Calculated properties

We ran HSE06 on trigonal ordered ZnS0.5Te0.5 (space group P3m1) (+2% uniaxial strain along [11-20]) and found that its computed electronic band gap is 1.25 eV. As measured, unstrained ZnS0.5Te0.5 (alloy) has a band gap of 2.36 eV. When tetragonal Fe8Co2GaSn (space group I4/mmm) is calculated with PBEsol+DMFT, the computed electronic band gap is 0.00 eV.